Calculated properties

an isolated Al adatom at a close-packed step edge of Ni(100) was studied in transition-state theory on RPBE (remark: the same calculation in r2SCAN+rVV10 missed its lab check on barriers), where its terrace diffusion hop rate per path at 25 °C equals 230 s⁻¹, its terrace diffusion hop rate per path at 100 °C equals 29000 s⁻¹, its terrace diffusion hop rate per path at 250 °C equals 7.3e+06 s⁻¹ and its terrace diffusion hop rate per path at 400 °C equals 1.6e+08 s⁻¹. Within transition-state theory on PBEsol with r²SCAN+rVV10's prefactor, a single Ni adatom at an A step (with a square microfacet) of Cu(111) (remark: the same calculation in r2SCAN+rVV10 missed its lab check on barriers; only a scale, as the barrier is under 3 kT) is found to have a terrace diffusion hop rate per path at 25 °C of 1.6e+11 s⁻¹, a terrace diffusion hop rate per path at 100 °C of 2.7e+11 s⁻¹, a terrace diffusion hop rate per path at 250 °C of 4.8e+11 s⁻¹ and a terrace diffusion hop rate per path at 400 °C of 6.7e+11 s⁻¹. a single Hf adatom at a close-packed step of Rh(100) was studied in transition-state theory on PBEsol (remark: the same calculation in r2SCAN+rVV10 missed its lab check on barriers), where its terrace diffusion hop rate per path at 25 °C equals 1.2e-05 s⁻¹, its terrace diffusion hop rate per path at 100 °C equals 0.033 s⁻¹, its terrace diffusion hop rate per path at 250 °C equals 290 s⁻¹ and its terrace diffusion hop rate per path at 400 °C equals 44000 s⁻¹. Within transition-state theory on r²SCAN+rVV10, a single Au adatom at an A step (with a square microfacet) of Zn(0001) (remark: this method missed its lab check on barriers; only a scale, as the barrier is under 3 kT) is found to have a terrace diffusion hop rate per path at 250 °C of 1.4e+11 s⁻¹ and a terrace diffusion hop rate per path at 400 °C of 2.2e+11 s⁻¹. Within transition-state theory on PBEsol, a single Sb adatom at a triangular-microfacet step edge (B step) on the (111) face of Pt (remark: the same calculation in r2SCAN+rVV10 missed its lab check on barriers) is found to have a terrace diffusion hop rate per path at 25 °C of 1.5e+07 s⁻¹, a terrace diffusion hop rate per path at 100 °C of 1.6e+08 s⁻¹, a terrace diffusion hop rate per path at 250 °C of 2.6e+09 s⁻¹ and a terrace diffusion hop rate per path at 400 °C of 1.2e+10 s⁻¹. Within transition-state theory on PBEsol with r²SCAN+rVV10's prefactor, a single Ni adatom at a square-microfacet (A-type) step on the Au(111) surface (remark: the same calculation in r2SCAN+rVV10 missed its lab check on barriers) is found to have a terrace diffusion hop rate per path at 25 °C of 3.1e+09 s⁻¹, a terrace diffusion hop rate per path at 100 °C of 1.1e+10 s⁻¹ and a terrace diffusion hop rate per path at 250 °C of 4.7e+10 s⁻¹. a single Ta adatom at a triangular-microfacet step edge (B step) on the (0001) face of Os was studied in transition-state theory on RPBE with r²SCAN+rVV10's prefactor (remark: the same calculation in r2SCAN+rVV10 missed its lab check on barriers), where its terrace diffusion hop rate per path at 25 °C equals 180 s⁻¹, its terrace diffusion hop rate per path at 100 °C equals 19000 s⁻¹, its terrace diffusion hop rate per path at 250 °C equals 3.9e+06 s⁻¹ and its terrace diffusion hop rate per path at 400 °C equals 7.6e+07 s⁻¹. Within transition-state theory on RPBE with r²SCAN+rVV10's prefactor, a single Ru adatom at an A step (with a square microfacet) of Re(0001) (remark: the same calculation in r2SCAN+rVV10 missed its lab check on barriers) is found to have a terrace diffusion hop rate per path at 25 °C of 690 s⁻¹, a terrace diffusion hop rate per path at 100 °C of 64000 s⁻¹, a terrace diffusion hop rate per path at 250 °C of 1.1e+07 s⁻¹ and a terrace diffusion hop rate per path at 400 °C of 2e+08 s⁻¹. Within transition-state theory on r²SCAN+rVV10, a single In adatom at a B step (with a triangular microfacet) of Ag(111) (remark: this method missed its lab check on barriers; only a scale, as the barrier is under 3 kT) is found to have a terrace diffusion hop rate per path at 25 °C of 1.9e+11 s⁻¹, a terrace diffusion hop rate per path at 100 °C of 2.6e+11 s⁻¹, a terrace diffusion hop rate per path at 250 °C of 3.8e+11 s⁻¹ and a terrace diffusion hop rate per path at 400 °C of 4.6e+11 s⁻¹. a single Bi adatom at a triangular-microfacet step edge (B step) on the (111) face of Pd was studied in transition-state theory on PBEsol (remark: the same calculation in r2SCAN+rVV10 missed its lab check on barriers; the program warned about an electronic state; only a scale, as the barrier is under 3 kT), where its terrace diffusion hop rate per path at 250 °C equals 1.2e+11 s⁻¹ and its terrace diffusion hop rate per path at 400 °C equals 2.1e+11 s⁻¹. an isolated Zr adatom at a close-packed step edge of Ta(110) was studied in transition-state theory on PBEsol (remark: the same calculation in r2SCAN+rVV10 missed its lab check on barriers), where its terrace diffusion hop rate per path at 25 °C equals 9.9e+07 s⁻¹, its terrace diffusion hop rate per path at 100 °C equals 7e+08 s⁻¹, its terrace diffusion hop rate per path at 250 °C equals 6.5e+09 s⁻¹ and its terrace diffusion hop rate per path at 400 °C equals 2.2e+10 s⁻¹. Within transition-state theory on r²SCAN+rVV10, a single Ag adatom at an A step (with a square microfacet) of Al(111) (remark: this method missed its lab check on barriers) is found to have a terrace diffusion hop rate per path at 25 °C of 3.9e+10 s⁻¹. an isolated Zn adatom at a close-packed step edge of Nb(110) was studied in transition-state theory on PBEsol (remark: the same calculation in r2SCAN+rVV10 missed its lab check on barriers), where its terrace diffusion hop rate per path at 25 °C equals 4.2e+09 s⁻¹, its terrace diffusion hop rate per path at 100 °C equals 1.4e+10 s⁻¹ and its terrace diffusion hop rate per path at 250 °C equals 5.2e+10 s⁻¹. Within transition-state theory on RPBE with r²SCAN+rVV10's prefactor, an isolated Fe adatom at a close-packed step edge of W(110) (remark: the same calculation in r2SCAN+rVV10 missed its lab check on barriers) is found to have a terrace diffusion hop rate per path at 25 °C of 3200 s⁻¹, a terrace diffusion hop rate per path at 100 °C of 180000 s⁻¹, a terrace diffusion hop rate per path at 250 °C of 1.7e+07 s⁻¹ and a terrace diffusion hop rate per path at 400 °C of 2.2e+08 s⁻¹. Within transition-state theory on r²SCAN+rVV10 with PBEsol's prefactor, a single Co adatom at a triangular-microfacet step edge (B step) on the (0001) face of Ti (remark: this method missed its lab check on barriers; the program warned about an electronic state) is found to have a terrace diffusion hop rate per path at 25 °C of 7.8e+09 s⁻¹, a terrace diffusion hop rate per path at 100 °C of 2.6e+10 s⁻¹ and a terrace diffusion hop rate per path at 250 °C of 1e+11 s⁻¹.